Simulation summary

* electron-impact fragmentation of AsF2 gas into the cation AsF⁺ and the atomic anion F⁻: ωB97M-V//ωB97X-D3(BJ) (remark: not checked against measurements) thermodynamic threshold (T = 0 K) 10.48 eV
* gas-phase dissociative ionization e⁻ + iPr-fmd → (CH3)2CHNCH + NiPr⁺ (rearranged) + 2 e⁻, parent molecule: the neutral radical of the N,N'-diisopropylformamidinato ligand: ωB97M-V//ωB97X-D3(BJ) (remark: not checked against measurements) thermodynamic threshold (T = 0 K) 10.04 eV